First-principles data

SnRe2WTe8 (space group Pm, No. 6), pressurized to 4 GPa
functional: PBE+D3(BJ)
lattice constant a: 6.301 Å
lattice constant b: 3.349 Å
lattice constant c: 13.42 Å
density: 9.994 g/cm³
mean distance to the nearest neighbour: 2.740 Å
shortest distance from Sn to its first shell of neighbours: 2.856 Å

PtHfS2Se2 (space group P3m1, No. 156), -1% uniaxial deformation along [1-100]
functional: PBE+D3(BJ)
volume: 21.6 Å³ per atom